[DFT (PBEsol)] VIr5 [P4/mmm], lattice parameters set to VPt5 values: average DOS within approximately ±0.2 eV of the Fermi level = 0.946 states/eV per atom